First-principles data

Compound & Space group & Functional & Remark & ΔH$_{mix}$ relative to Sc$_{2}$GeO$_{5}$ (C2/c) and Ga$_{2}$GeO$_{5}$ (C2/c) [meV per atom] \\
\hline
ScGa11Ge6O30 & P1 & hybrid DFT (HSE06) & doubtful: it includes the strain energy of another functional's geometry & 8.241 \\